Simulation summary

YZnGaO4 (R3m), -1.6% biaxial strain in the (10-10) plane; PBEsol; effective mass of electrons: 0.35 mₑ